Calculations on Heusler Ni2TaAl with r²SCAN yield an average Bader volume per Ni atom of 15.6 Å³, an average Bader volume per Ta atom of 13.8 Å³ and an average Bader volume per Al atom of 7.2 Å³.
With r²SCAN, we obtain for Sc4NbGa3 (space group I4/mcm) an average Bader volume per Sc atom of 12.5 Å³, an average Bader volume per Nb atom of 21.1 Å³ and an average Bader volume per Ga atom of 27.7 Å³.
With r²SCAN, we obtain for Y5Co2Te (space group I4/mcm) an average Bader volume per Y atom of 19.6 Å³, an average Bader volume per Co atom of 29.8 Å³ and an average Bader volume per Te atom of 40.2 Å³.
Calculations on hcp dysprosium with r²SCAN yield an average Bader volume per Dy atom of 32.2 Å³.
With r2SCAN+rVV10, we obtain for ZrTe4Cl6 (space group P-1) an average Bader volume per Zr atom of 11.7 Å³, an average Bader volume per Te atom of 35.6 Å³ and an average Bader volume per Cl atom of 31.9 Å³.
With r²SCAN, we obtain for LiIrPt2 (space group Cmmm) an average Bader volume per Li atom of 3.0 Å³, an average Bader volume per Ir atom of 16.1 Å³ and an average Bader volume per Pt atom of 18.5 Å³.
Calculations on ErMoO4Br (space group P-1) with r²SCAN yield an average Bader volume per Er atom of 13.2 Å³, an average Bader volume per Mo atom of 10.6 Å³, an average Bader volume per O atom of 15.7 Å³ and an average Bader volume per Br atom of 34.9 Å³.
Calculations on La3MnGaS7 (space group P6_3) with r²SCAN yield an average Bader volume per La atom of 20.9 Å³, an average Bader volume per Mn atom of 10.9 Å³, an average Bader volume per Ga atom of 11.8 Å³ and an average Bader volume per S atom of 27.4 Å³.